Calculations on a two-dimensional crystal of InSiS3 with PBEsol+D3 yield a CBM depth below vacuum of 4.23 eV.
Calculations on a neutral O vacancy (next to 1 U) in a sheet of UB2O6 (27-atom cell) with r2SCAN (remark: doubtful) yield a CBM depth below vacuum of 5.61 eV.
Calculations on the (100) surface of Sr4PbSe5 (I4/m) (4.9 Å film) with PBEsol yield a CBM depth below vacuum of 3.25 eV.
Calculations on a two-dimensional crystal of ordered GaSe0.5S0.5 (R3m, No. 160) (2 layers thick) with rev-vdW-DF2 (remark: doubtful) yield a CBM depth below vacuum of 4.05 eV.
With rMS-RPBEl, we obtain for the (11-20) surface of ScCuSe2 (P3m1) (15.5 Å film) a CBM depth below vacuum of 3.58 eV.
With rVV10, we obtain for a sheet of ZnTeMoO6 (P21212) (2 layers) a CBM depth below vacuum of 5.17 eV.
Calculations on the (100) surface of K2CdSiTe4 (I-42m) (8.5 Å film) with PBEsol yield a CBM depth below vacuum of 3.75 eV.
With rVV10, we obtain for a two-dimensional crystal of Ga3SeS2 (Cm, No. 8) (thickness 1 layer) (remark: doubtful) a CBM depth below vacuum of 4.24 eV.